formula & symmetry & theory & result \\
\hline
cesium lithium neptunium selenide CsLiNpSe₃ & Cmcm & r2SCAN+rVV10 shifted to the HSE06 gap & calculated excess of the optical onset over the energy gap 0.17 eV; direct-transition absorption onset at α = 10 × 10⁴ cm⁻¹ 2.73 eV; coefficient of direct absorption for 589 nm light 0.62 per μm; ideal solar cell efficiency for a 0.5 μm thick absorber with direct absorption only 18.9 % \\
HgAsP & P3m1 & r2SCAN+rVV10 shifted to the HSE06 gap & calculated excess of the optical onset over the energy gap 0.53 eV; direct-transition absorption onset at α = 10 × 10⁴ cm⁻¹ 1.61 eV; coefficient of direct absorption for 589 nm light 39 per μm; ideal solar cell efficiency for a 0.5 μm thick absorber with direct absorption only 14.9 % \\
CeSrO₂I & Cmcm & r2SCAN+U shifted to the HSE06 gap & calculated excess of the optical onset over the energy gap 0.64 eV; direct-transition absorption onset at α = 10 × 10⁴ cm⁻¹ 6.12 eV; coefficient of direct absorption for 589 nm light 0.00 per μm; ideal solar cell efficiency for a 0.5 μm thick absorber with direct absorption only 5.1 % \\
C₂₁H₁₅BrN₂S & P-1 & r2SCAN+rVV10 shifted to the HSE06 gap & calculated excess of the optical onset over the energy gap 0.05 eV; direct-transition absorption onset at α = 10 × 10⁴ cm⁻¹ 2.93 eV; coefficient of direct absorption for 589 nm light 0.00 per μm; ideal solar cell efficiency for a 0.5 μm thick absorber with direct absorption only 5.1 % \\
intermetallic Cs₂NaLuBi₂ & Ibam & r2SCAN+rVV10 shifted to the HSE06 gap & calculated excess of the optical onset over the energy gap 0.72 eV; direct-transition absorption onset at α = 10 × 10⁴ cm⁻¹ 2.22 eV; ideal solar cell efficiency for a 0.5 μm thick absorber with direct absorption only 15.3 % \\
uranium americium oxide UAm₃O₇ & Cmcm & r2SCAN+U shifted to the HSE06 gap & calculated excess of the optical onset over the energy gap 0.10 eV; direct-transition absorption onset at α = 10 × 10⁴ cm⁻¹ 2.54 eV; coefficient of direct absorption for 589 nm light 0.00 per μm; ideal solar cell efficiency for a 0.5 μm thick absorber with direct absorption only 16.4 % \\
tin telluride Sn₂Te₅ & C2/m & r2SCAN+rVV10 shifted to the HSE06 gap & calculated excess of the optical onset over the energy gap 0.43 eV; direct-transition absorption onset at α = 10 × 10⁴ cm⁻¹ 1.23 eV; coefficient of direct absorption for 589 nm light 82 per μm; ideal solar cell efficiency for a 0.5 μm thick absorber with direct absorption only 6.8 % \\
intermetallic CsRbSn₂Bi₂ & P3m1 & r2SCAN shifted to the HSE06 gap + spin-orbit coupling & calculated excess of the optical onset over the energy gap 0.11 eV; direct-transition absorption onset at α = 10 × 10⁴ cm⁻¹ 1.19 eV; coefficient of direct absorption for 589 nm light 39 per μm; ideal solar cell efficiency for a 0.5 μm thick absorber with direct absorption only 0.5 % \\
potassium neptunium bromide KNpBr₆ & C2/m & r2SCAN+rVV10 shifted to the HSE06 gap & calculated excess of the optical onset over the energy gap 0.42 eV; direct-transition absorption onset at α = 10 × 10⁴ cm⁻¹ 2.57 eV; coefficient of direct absorption for 589 nm light 0.27 per μm; ideal solar cell efficiency for a 0.5 μm thick absorber with direct absorption only 16.9 % \\
rubidium protactinium bromide RbPa₂Br₈ & P-1 & r2SCAN+rVV10 shifted to the HSE06 gap & calculated excess of the optical onset over the energy gap 0.02 eV; direct-transition absorption onset at α = 10 × 10⁴ cm⁻¹ 0.81 eV; coefficient of direct absorption for 589 nm light 1.5 per μm; ideal solar cell efficiency for a 0.5 μm thick absorber with direct absorption only 22.7 % \\
intermetallic Sr₂CaBi₂ & Ibam & r2SCAN+rVV10 shifted to the HSE06 gap & calculated excess of the optical onset over the energy gap 0.34 eV; direct-transition absorption onset at α = 10 × 10⁴ cm⁻¹ 1.78 eV; coefficient of direct absorption for 589 nm light 20 per μm; ideal solar cell efficiency for a 0.5 μm thick absorber with direct absorption only 25.5 % \\
intermetallic Cs₃NaZn₂Sn₂ & Pm & r2SCAN shifted to the HSE06 gap & calculated excess of the optical onset over the energy gap 0.19 eV; direct-transition absorption onset at α = 10 × 10⁴ cm⁻¹ 1.57 eV; coefficient of direct absorption for 589 nm light 43 per μm; ideal solar cell efficiency for a 0.5 μm thick absorber with direct absorption only 15.9 % \\
BaGeSe₂ & C2/c & r2SCAN+rVV10 shifted to the HSE06 gap & calculated excess of the optical onset over the energy gap 0.10 eV; direct-transition absorption onset at α = 10 × 10⁴ cm⁻¹ 2.84 eV; coefficient of direct absorption for 589 nm light 0.00 per μm; ideal solar cell efficiency for a 0.5 μm thick absorber with direct absorption only 16.1 % \\
Mn5CrO12 & C2/m & r2SCAN+U+rVV10 shifted to the HSE06 gap & calculated excess of the optical onset over the energy gap 0.20 eV; direct-transition absorption onset at α = 10 × 10⁴ cm⁻¹ 2.71 eV; coefficient of direct absorption for 589 nm light 0.00 per μm; ideal solar cell efficiency for a 0.5 μm thick absorber with direct absorption only 13.9 % \\
rubidium rhodium iridium selenide Rb₃Rh₂IrSe₆ & C2/m & r2SCAN shifted to the HSE06 gap & calculated excess of the optical onset over the energy gap 0.20 eV; direct-transition absorption onset at α = 10 × 10⁴ cm⁻¹ 2.20 eV; ideal solar cell efficiency for a 0.5 μm thick absorber with direct absorption only 20.9 % \\
BaAgCrTe3 & P21/m & r2SCAN+rVV10 shifted to the HSE06 gap & calculated excess of the optical onset over the energy gap 0.34 eV; direct-transition absorption onset at α = 10 × 10⁴ cm⁻¹ 1.49 eV; coefficient of direct absorption for 589 nm light 20 per μm; ideal solar cell efficiency for a 0.5 μm thick absorber with direct absorption only 16.1 % \\